the reaction Ir(CF3C(O)CC(CF3)O)* → Ir* + CF3C(O)CC(CF3)O* on Ir(111); r2SCAN+rVV10//rev-vdW-DF2 (remark: the same calculation in rev-vdW-DF2 missed its lab check); barrier height from the adsorbed reactant to the transition state 1.10 eV
the reaction SiHN(C(CH3)(NCH(CH3)2))(CH(CH3)2)* → iPr-amd* + SiH* on Si-terminated CoSi2(111), iPr-amd: N,N'-diisopropylacetamidinate; RPBE//rev-vdW-DF2; barrier height from the adsorbed reactant to the transition state 0.79 eV
dissociation of adsorbed CH$_2$NH into CH$_2$N* and H* on Si-terminated t-MoSi$_2$(112) (tetragonal); rev-vdW-DF2 (remark: this method missed its lab check); barrier height from the adsorbed reactant to the transition state 1.20 eV; transition-state energy referenced to the vapour-phase reactant -0.56 eV
the reaction CHC(CH)O* → CHCO* + CH* on Ru(10-15); r2SCAN+rVV10//rev-vdW-DF2 (remark: the same calculation in rev-vdW-DF2 missed its lab check); barrier height from the adsorbed reactant to the transition state 1.00 eV
SiICH$_3$* → CH$_3$* + SiI* on Si-terminated NbSi$_2$(10$\bar{1}$2); r2SCAN+rVV10//rev-vdW-DF2 (remark: the same calculation in rev-vdW-DF2 missed its lab check; the surface itself rearranges); barrier height from the adsorbed reactant to the transition state 1.11 eV
MoO$_2$I$_2$(a) → MoO$_2$I(a) + I(a) on the Mo(321) facet; r2SCAN+rVV10//rev-vdW-DF2 (remark: the same calculation in rev-vdW-DF2 missed its lab check; it probably has a faster way to split); barrier height from the adsorbed reactant to the transition state 0.18 eV; transition-state energy referenced to the vapour-phase reactant -7.64 eV
HCN(a) → CN(a) + H(a) on the Co(0001) facet; optB88-vdW//rev-vdW-DF2 (remark: the same calculation in rev-vdW-DF2 missed its lab check); barrier height from the adsorbed reactant to the transition state 0.94 eV; transition-state energy referenced to the vapour-phase reactant -0.81 eV
breakup of surface-bound Al(CH$_3$CH(CH$_2$)CH$_3$)I into AlI and CH$_3$CH(CH$_2$)CH$_3$ adsorbates on aluminum-terminated gamma-TiAl(110); rev-vdW-DF2 (remark: this method missed its lab check); barrier height from the adsorbed reactant to the transition state 0.45 eV
reaction cyclo[CH(SiCl)CHCHCHCH]* → cyclo[CH(Si)CHCHCHCH]* + Cl* on Si-terminated C49-TiSi2(021) (axes a < c < b); RPBE//rev-vdW-DF2; barrier height from the adsorbed reactant to the transition state 0.73 eV
elementary step SiFI$_2$* → SiFI* + I* on the Si-terminated (011) surface of PtSi (axes b < a < c); rev-vdW-DF2 (remark: this method missed its lab check; the saddle has no imaginary mode on a rigid slab); barrier height from the adsorbed reactant to the transition state 0.04 eV
the reaction COH* → CO* + H* on N-terminated ε-TaN(10-11); RPBE//rev-vdW-DF2; barrier height from the adsorbed reactant to the transition state 0.55 eV
SiHI* dissociation to SiI* + H* on the CoSi(100) surface exposing both Co and Si; r2SCAN+rVV10//rev-vdW-DF2 (remark: the same calculation in rev-vdW-DF2 missed its lab check; a bond is so stretched that an adsorbate may be little more than its pieces; the slab's lower magnetic state isn't used); barrier height from the adsorbed reactant to the transition state 0.15 eV
reaction H2* → 2 H* on Ni/Si-terminated NiSi(111) precovered with 10.4 Si per nm², cell cross-section 1.16 nm^2; optB88-vdW//rev-vdW-DF2 (remark: the same calculation in rev-vdW-DF2 missed its lab check on clean surfaces' barriers); barrier height from the adsorbed reactant to the transition state 0.44 eV; E$_a$ of the reverse step, with the products adsorbed apart as the reference 1.71 eV; transition-state energy referenced to the vapour-phase reactant 0.35 eV; transition-state destabilization relative to the clean surface, both energies referenced to the gas (positive = less stable) 0.18 eV
reaction Cu(dmap)* → Cu(CH3N(CH3)CH2C(CH3)O)* + H* on Al-terminated θ-CuAl2(001), dmap: 1-dimethylamino-2-propoxide; rev-vdW-DF2 (remark: this method missed its lab check; the barrier may be too low, as DFT didn't follow the whole path); barrier height from the adsorbed reactant to the transition state 1.66 eV
reaction Ta((CH3)3CN)(N(CH3)2)3* → Ta(N(CH3)2)3* + (CH3)3CN* on Si-terminated TaSi2(10-12); r2SCAN+rVV10//rev-vdW-DF2 (remark: the same calculation in rev-vdW-DF2 missed its lab check); barrier height from the adsorbed reactant to the transition state 1.09 eV; transition-state energy referenced to the vapour-phase reactant -1.49 eV
CH$_3$CH$_2$CH$_2$CH(a) → CH$_3$CH$_2$CH$_2$C(a) + H(a) on the Rh(111) facet; r2SCAN+rVV10//rev-vdW-DF2 (remark: the same calculation in rev-vdW-DF2 missed its lab check; the slab's lower magnetic state isn't used); barrier height from the adsorbed reactant to the transition state 0.02 eV
AlH(CH$_3$)$_2$Cl* → Al(CH$_3$)$_2$Cl* + H* on the Al-terminated Al$_3$Ta(110) surface; rev-vdW-DF2 (remark: this method missed its lab check); barrier height from the adsorbed reactant to the transition state 0.73 eV
the reaction CH3CHCH2* → CH3CHCH* + H* on Al-terminated Al3Ti(110); rev-vdW-DF2 (remark: this method missed its lab check); barrier height from the adsorbed reactant to the transition state 0.85 eV; transition-state energy referenced to the vapour-phase reactant 0.44 eV
AlH(CH$_3$)Cl* dissociation to Al(CH$_3$)Cl* + H* on the RhAl(110) surface exposing both Al and Rh; rev-vdW-DF2 (remark: this method missed its lab check); barrier height from the adsorbed reactant to the transition state 0.04 eV; transition-state energy referenced to the vapour-phase reactant -2.61 eV
the reaction Mo(NH)(PF3)* → MoN(PF3)* + H* on Mo/N-terminated β-Mo2N(001); rev-vdW-DF2 (remark: this method missed its lab check; the barrier may be far too high, as the path may not begin at the reactant's lowest pose); barrier height from the adsorbed reactant to the transition state 1.40 eV
H abstraction from adsorbed cyclo[C(CH$_2$CH$_3$)(SiH)CHCHCHCH] giving adsorbed cyclo[C(CH$_2$CH$_3$)(Si)CHCHCHCH] and adsorbed H on Ni-terminated δ-Ni$_2$Si(100) (b < a < c setting); r2SCAN+rVV10//rev-vdW-DF2 (remark: the same calculation in rev-vdW-DF2 missed its lab check); barrier height from the adsorbed reactant to the transition state 0.05 eV